DFT results

PBE predicts that CaHgMg2Se4 (space group No. 160) has a ΔE_f of -1.08 eV/atom. PET-OMat-S (machine-learned potential) predicts that CoFeMn2 (space group No. 225) has a ΔE_f of 0.03 eV/atom. revPBE predicts that Cu2S (space group Cmcm) (remark: doubtful: it includes the strain energy of another functional's geometry) has a ΔE_f of -0.10 eV/atom. When Cu2S (α) is measured, the formation enthalpy is -79.5 kJ/mol (298.15 K). r2SCAN predicts that As3In5PSb (space group No. 8) has a ΔE_f of -0.34 eV/atom. MACE-MPA-0 (machine-learned potential) gives AuCs2I6P (space group No. 123) a ΔE_f of -0.78 eV/atom. PET-MAD-S 1.6 (machine-learned potential) predicts that CNNbTa (space group No. 166) (R-3m atomic arrangement with 38% mixed pairs) has a ΔE_f of -0.98 eV/atom. PET-OMat-S (machine-learned potential) gives m-B3Ni4 a ΔE_f of -0.27 eV/atom. As measured, B3Ni4 (orthorhombic, Pnma) has a formation enthalpy of -179.1 kJ/mol (298 K). PET-OMat-S (machine-learned potential) predicts that AlGa3N4 (space group No. 8) has a ΔE_f of -0.75 eV/atom.